First-principles data

According to r2SCAN+rVV10, KSnSb (P6_3mc) has a nearest neighbours (Sn–Sb) of 2.90 Å and a nearest neighbours (K–Sb) of 3.53 Å. At the r²SCAN level, Ba2CuO2Se (P4/mmm) shows a nearest neighbours (Cu–O) of 2.01 Å, a nearest neighbours (Ba–O) of 2.73 Å and a nearest neighbours (Ba–Se) of 3.41 Å. At the r2SCAN+rVV10 level, K3Na2SnP3 (Cmce) shows a field gradient Vzz (Sn) of -7.30 ×10²¹ V/m² and a field gradient's asymmetry (Sn) of 0.77. According to r²SCAN, Y3CuGa3 (C2/m) has a nearest neighbours (Cu–Ga) of 2.48 Å, a nearest neighbours (Ga–Ga) of 2.57 Å and a nearest neighbours (Y–Ga) of 3.02 Å. At the r²SCAN level, Ca2Ni3N2 (Cmce) shows a theoretical band gap of 0.00 eV. At the r²SCAN level, Ba2SrIn2 (P4/mbm) shows a states at the Fermi level per eV per atom of its element (Ba 5d) of 0.76, a states at the Fermi level per eV per atom of its element (Sr 4d) of 0.51, a states at the Fermi level per eV per atom of its element (In 5s) of 0.011 and a states at the Fermi level per eV per atom of its element (In 5p) of 0.96. According to r²SCAN, Ni3PtAl4 (R3) has a shear modulus of 87.4 GPa, a Young's modulus of 225 GPa, a Poisson ratio of 0.29, a density of 7.83 g/cm³, a hydrostatic bulk modulus of 177 GPa and a universal anisotropy index of 0.05. According to HSE, NaAgTe2Se4 (I-42m) has a theoretical band gap with spin-orbit coupling of 0.00 eV. At the r²SCAN level, La2MnPd3Ge4 (P-4m2) shows a volume of 19.6 Å³/atom. At the r²SCAN level, CsRb2NpF8 (I-4m2) shows a formation energy of -3.38 eV/atom. According to r²SCAN, LiRh (P-6m2) has an absorption of a small sphere in water (400 to 700 nm) of 9.7 μm²/μm³ and an absorption of a small sphere in water (700 to 1350 nm) of 1.9 μm²/μm³. According to r2SCAN+rVV10, Rb3ScSb2Te6 (C2/m) has a mean Bader basin volume (Rb) of 30.0 Å³, a mean Bader basin volume (Sc) of 12.3 Å³, a mean Bader basin volume (Sb) of 25.3 Å³ and a mean Bader basin volume (Te) of 46.2 Å³.